Computed values

Crystal & Space group & Case & Method & Result \\
\hline
Cd$_3$HgS$_2$Te$_2$ & R3m, #160 & - & DFT (PBEsol) & calculated gap between filled and empty levels 0.000 eV \\
MgYSc$_4$ (110) & P4/mmm, #123 & 9.4 Å thick film & hybrid DFT (HSE06) & calculated band gap 0.0 eV \\
RuCoCu$_2$Al$_4$ & P4mm, #99 & zinc-for-aluminum substitution (ZnAl) (next to 6 Al, 4 Co and 4 Cu), on 1 of 16 sublattice sites & DFT (r2SCAN) & substitution energy 0.9 eV \\
LuHOSe & P2$_1$/m, #11 & - & MACE-MPA-0+D3(BJ) (machine-learned potential) & volume 15 Å³/atom \\
Cu$_3$AsSe$_4$ & I$\bar{4}$2m, #121 & lithium-for-copper substitution (LiCu) (site 2 of 2), on 1 of 12 sublattice sites & DFT (r2SCAN) & density of states within about 0.4 eV of the Fermi level 0.321 states/eV per atom \\
Y$_7$Sc$_7$Te$_2$Se$_{12}$ & P1, #1 & closely spaced dopants & DFT (r2SCAN) & shortest distance between the two Te atoms 3.694 Å \\
Cu$_3$AsS$_4$ & I$\bar{4}$2m, #121 & bismuth-for-sulfur substitution (BiS), on 1 of 16 sublattice sites & DFT (LDA) & density of states within about 0.4 eV of the Fermi level 0.329 states/eV per atom \\
TaCu$_5$ & - & film, in (101) orientation,, ~10 Å thick ({301} of the parent tetragonal lattice), outermost Cu replaced by Ag & DFT (PBEsol) & mean distance to the nearest neighbour 2.530 Å; height between the outermost atoms 9.973 Å; distance from a replaced site to the nearest atom of the rest of the film 2.581 Å \\
Cr$_2$Ag$_2$SbS$_6$ & C2/m, #12 & vanadium-for-chromium substitution, on 1 of 6 sublattice sites & hybrid DFT (HSE06) & calculated gap between filled and empty levels 0.491 eV; net spin moment of the cell 14 μB; largest spin moment on one atom 2.886 μB \\
Ba$_2$Zn$_4$Ga$_3$Ge & C222, #21 & aluminum-for-gallium substitution (AlGa) (5-fold site), on 1 of 9 sublattice sites & r²SCAN+rVV10 & density of states within about 0.4 eV of the Fermi level 0.416 states/eV per atom \\
Ba$_2$MgSn$_6$ & P$\bar{3}$m1, #164 & - & DFT (r2SCAN) & lattice constant a 7.039 Å; lattice constant c 6.373 Å; density 6.142 g/cm³; mean distance to the nearest neighbour 3.176 Å; shortest distance between two atoms 3.028 Å \\
Ga$_2$PAs (0001) & R$\bar{3}$m, #166 & 13.0 Å thick film & DFT (r2SCAN) & work function 4.2 eV \\
InTaO$_4$ (100) & Cmmm, #65 & 6.8 Å thick film & GW (G₀W₀@r²SCAN) & calculated smallest direct gap 4.263 eV \\
Ti$_2$Ge (001) & I4/mmm, #139 & 7.1 Å thick film & hybrid DFT (HSE06) & work function 3.5 eV \\
Tl2MnBr6 & Fm-3m & - & hybrid DFT (HSE06) & net magnetic moment 0.3 μB/atom \\
TiVMo$_2$N$_4$ (11$\bar{2}$0) & P$\bar{6}$m2, #187 & 5.6 Å thick film & HSE12 & ionization energy 3.9 eV \\